Calculated properties

According to r²SCAN+SOC, V2Cu intermetallic (P2_1/m) has a density of states within about 0.2 eV of the Fermi level of 1.008 states/eV per atom.